crystal, symmetry, case, method, result
Mo₃Ta, "Fm3̄m, No. 225", -, DFT (r2SCAN), volume per atom 16.1 Å³/atom
NpO₂F₂, -, "2D form, bilayer, parallel stacking, O over O", HSE03, calculated E_gap 3.20 eV